Calculated properties

| Formula | Space group | Case | Functional | Result |
|---|---|---|---|---|
| Se2 Te3 Y6 | No. 12 | neutral yttrium vacancy defect (Vac<sub>Y</sub>) (next to 3 Se and 3 Te), periodic cell with 33 atoms | DFT-PBEsol | DOS near E<sub>F</sub> (about ±0.4 eV) 0.637 states/eV per atom |
| Cu1 Ni1 Pd6 | No. 12 | - | WC | DOS near E<sub>F</sub> (about ±0.4 eV) 1.439 states/eV per atom; near-E<sub>F</sub> spin polarization -30.98 %; largest atomic spin magnetic moment 0.946 μ_B |
| Ir9 Nb2 Rh1 | No. 123 | neutral iridium vacancy defect (Vac<sub>Ir</sub>) (site 4 of 4), periodic cell with 48 atoms | optPBE-vdW | DOS near E<sub>F</sub> (about ±0.4 eV) 0.830 states/eV per atom |
| Au3 Ba1 Ge1 | No. 12 | aluminum at the germanium position (Al<sub>Ge</sub>), 1 of 6 replaced | DFT-r2SCAN | DOS near E<sub>F</sub> (about ±0.4 eV) 0.349 states/eV per atom |
| TaIr4Al5 | P4/mmm | Ga substituting for Al (site 2 of 3), 1 in 20 | DFT-PBEsol | DOS near E<sub>F</sub> (about ±0.4 eV) 0.272 states/eV per atom |
| SrY3In4 | P4/mmm | - | DFT-r2SCAN | DOS near E<sub>F</sub> (about ±0.4 eV) 0.541 states/eV per atom |
| Ge7 Ni3 Pt5 Si1 | No. 6 | aluminum at the germanium position (Al<sub>Ge</sub>) (site 7 of 7), 1 of 21 replaced | rev-vdW-DF2 | DOS near E<sub>F</sub> (about ±0.4 eV) 0.308 states/eV per atom |
| TaPd | P4/nmm | - | DFT-HSE06 | DOS near E<sub>F</sub> (about ±0.4 eV) 0.397 states/eV per atom |